First-principles data

According to DFT (PBEsol), Sc$_{5}$CoAg$_{4}$ (P4/mmm, tetragonal) has a lowest Γ-point phonon frequency excluding acoustic modes (imaginary reported as negative) of 48.18 cm⁻¹.
At the DFT (PBEsol) level, Sr$_{3}$Ti$_{2}$RuO$_{9}$ (Cmmm, orthorhombic) shows a density of states within about 0.4 eV of the Fermi energy of 0.236 states/eV per atom, a spin polarization ratio near the Fermi energy of -3.90 % and a max. atomic spin moment m$_{s}$ of 0.375 Bohr magnetons.
At the v2-sregTM level, the (010) face of BaRh$_{2}$In$_{5}$ (Immm, orthorhombic) (19.5 Å film) shows a WF of 3.7 eV.
According to DFT (PBEsol), the (010) face of Cd$_{3}$S$_{2}$Se (Fdd2, orthorhombic) (12.5 Å film) has a surface energy γ of 0.4 J/m^2.
According to hybrid DFT (HSE06), the (010) face of Y$_{5}$TiN$_{6}$ (C2/m, monoclinic) (5.0 Å film) (remark: doubtful) has a WF of 2.2 eV.
At the PBEsol+DMFT level, a slab model of the (110) surface of MgMnRhPt (about 9 Å thick) shows a largest long-lived d-shell local moment in the paramagnetic state of 4.017 Bohr magnetons and a highest instantaneous on-site magnetic moment of the d electrons of 4.106 Bohr magnetons.
At the HISS+SOC level, the (010) surface of Be2ZnTe3 (Cc) (6.1 Å film) shows a calculated smallest direct gap of 2.583 eV.
At the MACE-MPA-0+D3(BJ) (machine-learned potential) level, a neutral vacant Te site (VTe) (next to 6 Sr) in ordered Sr$_{0.8}$Ca$_{0.2}$Te (I4/mmm, tetragonal) (30-atom cell, from the pure elements) shows an E$_{f}$ of 4.2 eV.
At the HISS level, the (311) face of CaF$_{2}$ (Fm$\bar{3}$m, cubic) (6.5 Å film) shows an electron affinity of 1.4 eV.
At the DFT (r2SCAN) level, the (10$\bar{1}$1) face of Hf$_{3}$N$_{2}$ (R$\bar{3}$c, rhombohedral) (4.6 Å film) shows a density of states within about 0.2 eV of the Fermi energy of 0.415 states/eV per atom.
According to DFT (r2SCAN), the (100) face of YPt$_{2}$Si (Pnma, orthorhombic) (10.9 Å film) has a calculated bandgap energy of 0.0 eV.
According to MACE-MPA-0 (machine-learned potential), an O-for-B substitution (OB) in Pd$_{5}$Cu$_{5}$B$_{2}$ (F$\bar{4}$3m, cubic) (1 in 4) has a ΔE$_{sub}$ of 0.4 eV.
At the HSEsol level, Bi substituting for Te in Ba2SeTe (R-3m) (1 in 7) shows a total magnetization of the cell of 1 Bohr magnetons and a max. atomic spin moment m$_{s}$ of 0.340 Bohr magnetons.
According to HISS, Hf$_{2}$Mo$_{3}$Ge$_{4}$ (P2$_{1}$/c, monoclinic) has a density of states within about 0.4 eV of the Fermi energy of 0.466 states/eV per atom.
At the hybrid DFT (HSE06) level, neutral H at an interstitial site (H$_{\mathrm{i}}$) in Al$_{4}$Hf$_{2}$ZrC$_{6}$ (R$\bar{3}$m, rhombohedral) (52-atom cell, from the pure elements) (remark: doubtful: it includes the strain energy of another functional's geometry) shows an E$_{f}$ of -0.4 eV.
According to GAM, the neutral Ir self-interstitial (Ir$_{\mathrm{i}}$) in Ba$_{2}$Rh$_{3}$IrSn$_{4}$ (P$\bar{4}$m2, tetragonal) (30-atom cell) has a density of states within about 0.4 eV of the Fermi energy of 0.601 states/eV per atom.